Simulation summary

r²SCAN+rVV10 run on Si(100)-(2×1) with a monolayer of hydrogen (one H on every dimerized Si), reaction Si-H* + SiH3(NMe2) → Si-SiH3* + HNMe2 (ligand exchange on a hydrogen-ended surface), 1.18 nm² cell (remark: its k-points omit Γ, so the gap may be too wide) finished: E_LUMO − E_vac of the slab after reaction, with any gaseous byproduct removed = -3.56 eV
HSE06-D3(BJ)//r²SCAN+rVV10 run on Ge(100)-(2×1), with one H on each dimer atom, etch step (*Ge)2(*GeH)GeH + NF2(g) → (*Ge)2(*GeH)Ge• + NHF2(g) (NF2• taking H), 1.28 nm² cell (remark: its k-points omit Γ, so the gap may be too wide) finished: E_LUMO of the reacted slab (E_vac = 0, any gas product removed) = -4.01 eV
HSE06-D3(BJ)//r²SCAN+rVV10 run on β-Si3N4(0001) with 6.0 NH2 and 6.0 NH per nm², reaction N-H* + Sn(iPr)(NMe2)3 → N-Sn(iPr)(NMe2)2* + HNMe2 (first ligand exchange), 1.50 nm² cell finished: E_LUMO − E_vac of the slab after reaction, with any gaseous byproduct removed = -0.84 eV
HSE06-D3(BJ)//r²SCAN+rVV10 run on α-cristobalite SiO2(101) at a hydroxyl coverage of 4.9 nm⁻² (one OH per silanol Si), reaction Y-O-H* + LaCp3 → Y-O-La(C5H5)2* + CpH (next cycle's ligand exchange; following O-H* + YCp3 → O-Y(C5H5)2* + CpH and then O-Y(C5H5)2* + H2O → O-Y(C5H5)(OH)* + CpH and then O-Y(C5H5)(OH)* + H2O → O-Y(OH)2* + CpH; the grafted Y is bonded to three O and one OH of the surface), 1.63 nm² cell (remark: a surface group had already gained or lost an atom, unlike in the equation; the starting fragment isn't quite the equation's) finished: E_LUMO − E_vac of the slab after reaction, with any gaseous byproduct removed = -1.42 eV